Calculations on hexagonal InAuY (space group P-62m) with r2SCAN meta-GGA yield a Drude plasma frequency of 3.37 eV, a root-mean-square Fermi velocity of 5.59 ×10⁵ m/s, a λ × ρ_0 of 25.5 ×10⁻¹⁶ Ω m², a minimum unscreened plasma frequency of 1.73 eV, a plasma frequency along the direction where it is highest of 5.29 eV and a ρ_0λ along the best axis of 10.9 ×10⁻¹⁶ Ω m².